compound  space group  functional  remark  E_form [eV/atom]
Ga4CuCo5  P4/mmm  hybrid DFT (HSE06)  doubtful: it includes the strain energy of another functional's geometry  -0.03